SnGeSi₂O₈ (Cmmm, No. 65)
functional: r2SCAN+rVV10
hole eff. mass (directional harmonic avg.): 1.337 m_e

In₃P₂As (Cm, No. 8)
functional: TASK
hole eff. mass (directional harmonic avg.): 0.172 m_e

BaSrPb2Br8 (P-1)
functional: r2SCAN+rVV10
hole eff. mass (directional harmonic avg.): 1.132 m_e
maximum zone-centre vibrational frequency of the computational cell: 157.3 cm^-1
E_mix (ref. SrPbBr₄ and BaPbBr₄, both C2/m): 1.798 meV per atom

ZnMg₂BN₃ (P6₃/mmc, No. 194)
functional: mTASK
hole eff. mass (directional harmonic avg.): 0.460 m_e

magnesium tantalate (C2/m, No. 12)
functional: PBEsol+U
remark: doubtful
hole eff. mass (directional harmonic avg.): 2.897 m_e

Al₃Ga₂As₄Sb (R3m, No. 160)
functional: DFT-r2SCAN
hole eff. mass (directional harmonic avg.): 0.260 m_e

PbCs₂F₆ (P3̄m1, No. 164)
functional: DFT-r2SCAN
remark: doubtful
hole eff. mass (directional harmonic avg.): 8.391 m_e

SrBa₃Cl₈ (Pm3̄m, No. 221)
functional: DFT-PBEsol
hole eff. mass (directional harmonic avg.): 1.110 m_e
polycrystalline shear modulus in the Voigt-Reuss-Hill approximation: 13.42 GPa
Young's modulus (Voigt–Reuss–Hill average): 35.65 GPa
maximum zone-centre vibrational frequency of the computational cell: 196.7 cm^-1
E_mix (ref. SrCl₂ and BaCl₂, both Fm3̄m): 4.812 meV per atom
isotropic Poisson ratio (VRH): 0.329

Pb₄S₃Se (R3m, No. 160)
functional: DFT (LDA)
hole eff. mass (directional harmonic avg.): 0.662 m_e

Sn₆SiS₈ (F4̄3m, No. 216)
functional: DFT (LDA)
remark: doubtful
hole eff. mass (directional harmonic avg.): 1.673 m_e

scheelite lutetium niobate
functional: DFT-r2SCAN
hole eff. mass (directional harmonic avg.): 2.060 m_e

InB2N2P (I-4m2)
functional: DFT-r2SCAN
remark: doubtful: the gap is so narrow that the bands may be inverted
hole eff. mass (directional harmonic avg.): 0.256 m_e